First-principles data

Task: estimate the the study of a defect in HSE06 (with r2SCAN's lattice and size correction) result for Al on Mg's site in CaMgAsN3 (space group Cc).
Answer: HSE06 depth of the Al donor level below the CBM 0.70 eV, acceptor transition level of the defect above the valence band maximum (HSE06) 3.49 eV and HSE06 trap depth of the deepest defect level, relative to the nearest band edge 0.70 eV

Task: estimate the a hydrogen-like model (on r2SCAN's band mass) result for Al on Zn's site in CdZn2F6 (space group P42/mnm) (remark: a hydrogen-like estimate).
Answer: HSE06 depth of the Al donor level below the CBM 0.11 eV and HSE06 trap depth of the deepest defect level, relative to the nearest band edge 0.11 eV